First-principles data

When a recoiling S atom in MoS2 (2H polytype, bonded to 3 Mo, 150-atom cell at 0 K, at r2SCAN+rVV10's lattice, kicked about 3° off [10-10], 65° from pointing at a bonded neighbour, on a line that passes 1.4 Å from the Mo atom 3.7 Å ahead, one trajectory after a recoil of 15.7 eV) is calculated with r2SCAN (remark: not checked against measurements), the potential energy over the perfect crystal's (at the trajectory's highest frame) is 13.71 eV. We ran HSE06 on a Si vacancy near the interface of HfO2/SiO2 on Si0.75Ge0.25(001) pseudomorphically strained to Si (3.1 Å into the Si0.75Ge0.25 from interface 4, the lower (001) face of Si0.75Ge0.25 against SiO2, site bonded to 2 Ge + 2 Si) (remark: one site in one model) and found that its net spin moment (charge state -2) is 0.00 μB and its shortest distance across the vacancy, Si-Ge (charge state -2) is 2.74 Å. We ran RPBE-D3//r2SCAN+rVV10 on Si(OEt)4 adsorbed on bare GaN(10-10) (molecular adsorption, coverage 0.55 nm⁻²) (remark: not checked against measurements; partly dissociated, with a bond stretched by over 18%) and found that its adsorption energy (negative if bound) is -3.02 eV. We ran r2SCAN on HSE06 geometries on Ti at the Hf position adjacent to La at the Zr position in ordered Hf0.5Zr0.5O2 (space group Pc) (polar orthorhombic phase, Hf and Zr in alternate (001) planes, charge -2, spin 1/2, about C1 symmetry, nucleus: Ti with 7 O at 1.92 to 2.48 Å, part of the defect and with the most spin) (remark: not checked against measurements) and found that its quadrupole coupling eQVzz/h of ⁴⁷Ti is -40.8 MHz. We ran rev-vdW-DF2 on the band of the antisymmetric C-H stretch of CH3 bonded to N (the higher in wavenumber of 2 such; one mode per cell) at the reacting site after the step SiMe3(NMe2) → SiMe3* + NMe2* on clean α-quartz SiO2(0001), its surface capped by siloxane (Si-O-Si) bridges (in-plane cell area of 1.4 nm²) (remark: not checked against measurements; the product may have lower forms) and found that its infrared intensity (per cell, field normal to the surface) is 0.7 km/mol. We ran r2SCAN+rVV10 on an orthorhombic (Pca2_1) Hf0.5Zr0.5O2(001) ferroelectric capacitor with Ti-terminated TiN(111) electrodes at zero bias (8 cation planes thick, ordered alloy, rock-salt TiN strained to fit the film, single domain, polarization counted from cubic fluorite, with Al in place of all the outermost cations and 1/2 O removed for each outermost cation at its top interface, polarized toward the top interface, planes counted from the interface that the polarization points away from) (remark: not checked against measurements; an interface reacted) and found that its out-of-plane polar cation-anion offset in cation plane 2 is 0.26 Å, its out-of-plane polar cation-anion offset in cation plane 3 is 0.27 Å, its out-of-plane polar cation-anion offset in cation plane 4 is 0.27 Å, its out-of-plane polar cation-anion offset in cation plane 5 is 0.27 Å, its out-of-plane polar cation-anion offset in cation plane 6 is 0.28 Å and its out-of-plane polar cation-anion offset in cation plane 7 is 0.27 Å. We ran rev-vdW-DF2 on the band of the bend of SiH bonded to three Mo (the lower in wavenumber of 2 such; one mode per cell) at the reacting site before the step SiH3* → SiH2* + H* (earlier: SiH4 dissociates at its bond to H) on clean Mo(110) surface (in-plane cell area of 1.1 nm²) (remark: not checked against measurements) and found that its infrared intensity (per cell, field normal to the surface) is 1.1 km/mol. We ran r2SCAN ΔSCF on r2SCAN+rVV10 geometries on an F atom (in F4W; bonded to W; accepting an H bond from O; one of 3 alike) of the adsorbed product of the step O-H* + O-WF5* → (O)2WF4* + HF (earlier: WF6 binds at O-H and loses F as HF) on amorphous InGaZnO4 bearing 6.9 OH groups per square nanometer (adsorbate coverage of 0.86 per nm²) (remark: its lab check passed, but had no case like this; one small patch, and a learned potential made the glass; the surface is metastable, as it has a lower form; the product may have lower forms) and found that its core-level F 1s binding energy (from the vacuum level of the adsorbate-free surface, calibrated to one measured line) is 689.93 eV. When the reaction CH3NC(CH3)(O)O* → CH3NC(CH3)O* + O* on Cu(111) is calculated with r2SCAN+rVV10//rev-vdW-DF2 (remark: not checked against measurements), the reaction energy (each species adsorbed separately) is -1.12 eV. When Ir_3 on Ge(100)-(2×1) fully terminated by H at one H per dimer atom (lowest-energy configuration found, surface reaction allowed) is calculated with r2SCAN+rVV10 (remark: this method missed its lab check; it reacts with the surface, and a lower structure may well be missing), the binding energy per atom against isolated adatoms (positive if bound) is 0.80 eV and the energy per atom relative to the bulk metal is 1.13 eV. When the reaction Cu(hfac)(cod)* → Cu(cyclo[CCH2CH2CHCHCH2CH2CH])(hfac)* + H* on Al-terminated θ-CuAl2(001) precovered with 1.6 hfac per nm² (1.83 nm² cell, cod: 1,5-cyclooctadiene, hfac: hexafluoroacetylacetonate) is calculated with rev-vdW-DF2 (remark: the barrier may be far too high, as the path may not begin at the reactant's lowest pose; the surface itself rearranges; the layer rearranges into a higher form than its reference, and a lower one may exist), the C-H distance in the transition state (breaking bond) is 1.60 Å, the magnitude of the transition state's imaginary frequency (rigid slab) is 1135 cm-1, the net Bader charge on the adsorbate in the transition state is -3.35 e and the zero-point correction to the forward barrier is -0.19 eV. We ran RPBE ΔSCF on r2SCAN+rVV10 geometries on an N atom (bonded to 2 C and Ta, and to Ru of the surface; one of 2 alike) of intact adsorbed Ta(NtBu)(NEt2)3 on bare Ru(0001) (coverage 0.63 per nm²) (remark: not checked against measurements) and found that its core-level N 1s binding-energy shift (relative to N bonded to 2 C and Ta in gaseous Ta(NtBu)(NEt2)3, after adding the adsorbate-free surface's work function) is 0.21 eV.